Calculated properties

Formula & Symmetry & Theory & Density of states within about 0.4 eV of the Fermi level [states/eV per atom] \\
\hline
AgGaAl5 & P4/mmm, #123 & PBEsol & 0.395 \\
NbW2MoS8 & Imm2, #44 & rev-vdW-DF2 & 0.288 \\